DFT (PBEsol) predicts that monoclinic Al3PSb2 (#8) has a calculated widest gap near the Fermi level of 0.772 eV and a calculated gap between filled and empty levels of 0.772 eV.
HSE06@PBE gives antifluorite Cl6K2Pt a calculated widest gap near the Fermi level of 3.194 eV and a calculated gap between filled and empty levels of 3.194 eV.
In experiments on undoped O2Sn (tetragonal), the band gap is 3.6 eV (bulk value). HSE06+D3(BJ) gives a neutral O vacancy (VO) in trigonal O2Sn (#154) (simulation box of 27 atoms) a calculated widest gap near the Fermi level of 3.328 eV and a calculated gap between filled and empty levels of 3.328 eV.
HSE06@PBE predicts that rhombohedral Ga7Te10 (#155) (remark: doubtful: the step to a band edge, which was taken from another method's bands, may not hold here) has a calculated widest gap near the Fermi level of 1.597 eV and a calculated gap between filled and empty levels of 1.597 eV.
DFT (PBE) gives monoclinic GeN8Si5 (#6) a calculated widest gap near the Fermi level of 4.140 eV and a calculated gap between filled and empty levels of 4.140 eV.
DFT (PBE) predicts that a Se-for-S substitution (SeS) (site 1 of 3) in trigonal Hf2S6Zr (#164) (1/24 substitution) has a calculated widest gap near the Fermi level of 0.694 eV and a calculated gap between filled and empty levels of 0.694 eV.
GFN1-xTB (tight binding) predicts that trigonal PS11Se4W8 (#156) has a calculated widest gap near the Fermi level of 0.889 eV and a calculated gap between filled and empty levels of 0.000 eV.
In the lab, undoped CSi (4H, P63mc) shows a band gap of 3.26 eV (indirect). GFN1-xTB (tight binding) gives a N-for-C substitution (NC) (site 1 of 2) in 4H-CSi (1/16 substitution) a calculated widest gap near the Fermi level of 2.255 eV and a calculated gap between filled and empty levels of 0.000 eV.
r2SCAN meta-GGA gives Sb substituting for Se in KNaSe (F-43m) (1 in 8) a calculated widest gap near the Fermi level of 1.415 eV and a calculated gap between filled and empty levels of 0.000 eV.
HSE06 hybrid DFT predicts that KCrAs2S7 (C2) has a calculated widest gap near the Fermi level of 2.216 eV, a calculated gap between filled and empty levels of 2.216 eV and a largest spin moment on one atom of 2.940 μB.
DFT (PBE) predicts that Ga5AlAs6 (P3m1) has a calculated widest gap near the Fermi level of 0.331 eV and a calculated gap between filled and empty levels of 0.331 eV.
DFT (PBE) predicts that neutral As on the In site (AsIn) (next to 1 As and 3 P) in rhombohedral AsIn2P (#160) (simulation box of 28 atoms) has a calculated widest gap near the Fermi level of 0.268 eV and a calculated gap between filled and empty levels of 0.268 eV.